Calculations on GeHfSn2Zr5 (space group Amm2) with r2SCAN meta-GGA yield a formation energy of -0.66 eV per atom.
With vdW-DF-cx, we obtain for Nb replacing Ta (site 5 of 5) in C2N3Ta5 (space group Cm) (on 1 of 15 sublattice sites) (remark: doubtful: it includes the strain energy of another functional's geometry) a substitution energy of 0.03 eV.
With HISS, we obtain for the (11-20) surface of Sc3Sb2S (space group P-3m1) (7.8 Å film) (remark: doubtful) a work function of 3.86 eV.
With DFT (PBEsol), we obtain for Fe2BiSbO8 (space group Immm) (remark: not the ground state; doubtful) a bulk modulus of 153 GPa.
With DFT (PBEsol), we obtain for Ga2Ni5Si (space group I4/mmm) a lowest optical phonon at the zone centre (negative if imaginary) of 136.3 cm⁻¹.
With r2SCAN meta-GGA, we obtain for the (101) facet of InNb5 (space group P4/mmm) (thickness t = 9.6 Å) a mean distance to the nearest neighbour of 2.759 Å, a distance between the film's outermost nuclei of 8.054 Å and a shortest distance between two atoms of 2.646 Å.
Calculations on Al5Pd6 (space group Immm) with MEAM (force field) yield a lowest optical phonon at the zone centre (negative if imaginary) of 77.09 cm⁻¹.
With r2SCAN+D3(BJ), we obtain for neutral antisite Cd on the Mg sublattice in ordered Mg0.25Cd0.25Zn0.5Se (space group P3m1) (32-site supercell, all Δμ = 0 relative to the elemental phases) a formation energy of 1.49 eV.
Calculations on a (11-20) thin film of C4Ta2WZr (~8 Å thick, outermost Ta replaced by Hf) with HSE06 hybrid DFT yield a density of states within about 0.2 eV of the Fermi level of 0.287 states/eV per atom.
With r2SCAN meta-GGA, we obtain for a neutral missing Ge atom in GeLa2Rh3 (space group P63/mmc) (36-site supercell, all Δμ = 0 relative to the elemental phases) a formation energy of 2.43 eV.
With HSE06 hybrid DFT, we obtain for the (100) facet of Ag2MgS4Ti (space group I-4) (thickness t = 8.5 Å) an electron affinity of 4.29 eV.
With HSE06 hybrid DFT, we obtain for a neutral C vacancy (site 1 of 3) in Ti3Nb2Al2C3 (space group R3m) (40-atom cell) a density of states within about 0.4 eV of the Fermi level of 0.304 states/eV per atom.
Calculations on Bi3CuTi2 (space group P-4m2) with PBEsol+DMFT yield a largest lasting moment of a d shell in the paramagnet of 0.302 μB and a largest instantaneous moment of a d shell of 1.704 μB.
With r2SCAN meta-GGA, we obtain for a (10-10) thin film of CaSn2 (~12 Å thick) (remark: doubtful) a work function of 4.48 eV.
Calculations on CaLa6Te8 (space group I4/mmm) with r2SCAN+SOC (remark: doubtful) yield a density of states within about 0.4 eV of the Fermi level of 0.449 states/eV per atom.
Calculations on Pb4CdS5 (space group I4/m) with DFT (PBEsol) yield an elastic constant C13 of 19.66 GPa, an elastic constant C33 of 137.7 GPa, an elastic constant C44 of 17.24 GPa, a Poisson's ratio (Hill average) of 0.299, a longitudinal speed of sound in a polycrystal of 3.618 km/s and a transverse speed of sound in a polycrystal of 1.938 km/s.
Experiment gives bulk NbS2 (phase not stated) a band gap of 0 eV (a metal, no gap). Calculations on a two-dimensional crystal of NbS2 (space group R3m) (1 monolayer) with r2SCAN meta-GGA yield a theoretical band gap of 0.00 eV.
With DFT (PBEsol), we obtain for a neutral Te vacancy (site 2 of 5) in a sheet of HfTe5 (30-atom cell, Hf-rich) a formation energy of 0.11 eV.
Calculations on a neutral missing Ge atom (site 2 of 4) in CaGe2 (space group P-3m1) (in the germanium-rich limit, using a cell of 36 atoms) with HSE06 hybrid DFT (remark: doubtful: it includes the strain energy of another functional's geometry) yield a formation energy of 2.36 eV.
With DFT (PBEsol), we obtain for Cr replacing Fe in Heusler Co2FeGa (on 1 of 8 sublattice sites) a substitution energy of 0.54 eV.
With HSE06 hybrid DFT, we obtain for the (11-20) facet of LaO6SbZr (space group P312) (thickness t = 10.8 Å) a theoretical smallest direct gap of 4.562 eV.
Calculations on RbMgCrBr6 (space group P312) with optPBE-vdW yield a hole mass (harmonic mean over directions) of 4.856 m_e and a largest spin moment on one atom of 2.903 μB.
Calculations on the (100) facet of O4SnZr (space group I-4m2) (thickness t = 4.0 Å) with HISS+SOC yield an ionization potential of 9.40 eV.
With DD-r2SCANH, we obtain for a neutral Sb-on-Al antisite (site 2 of 2) in GaAl3Sb4 (space group Pmm2) (32-atom cell) (remark: doubtful) a theoretical widest gap near the Fermi level of 0.483 eV.
Calculations on the (0001) facet of MnNiSe3 (space group R-3) (thickness t = 10.5 Å) with rMS-RPBEl (remark: doubtful) yield a largest spin moment on one atom of 2.999 μB.
With DFT (PBEsol), we obtain for the (11-20) facet of ordered Mg0.25Cd0.75Se0.25Te0.75 (space group P3m1) (thickness t = 11.3 Å) an electron affinity of 3.98 eV.
With HSE06 hybrid DFT, we obtain for the (010) facet of Au3Bi2Mg8 (space group Cmmm) (thickness t = 14.6 Å) (remark: doubtful: it includes the strain energy of another functional's geometry) a surface energy of 0.60 J/m².
Calculations on the (110) facet of Pt4Sc5Sn (space group P4/mmm) (thickness t = 9.2 Å) with r2SCAN meta-GGA yield a density of states within about 0.2 eV of the Fermi level of 0.449 states/eV per atom.
Calculations on the (100) facet of BFe2 (space group I4/mcm) (thickness t = 10.0 Å) with SevenNet-0 (machine-learned potential) yield a surface energy of 3.00 J/m².
Calculations on neutral antisite Bi on the Br sublattice in a sheet of BiBrSe (cell size N_atoms = 36) with DFT (PBEsol) (remark: doubtful) yield an ionization potential of 5.63 eV.
With HSE06+BSE, we obtain for a two-dimensional crystal of MoSSe (space group Pnnm) (1 monolayer) a binding energy of the lowest direct exciton of 0.509 eV and an energy of the lowest bright exciton of 1.658 eV.
With r2SCAN+SOC, we obtain for C2Hf2NZr (space group P-3m1) a density of states within about 0.2 eV of the Fermi level of 0.153 states/eV per atom.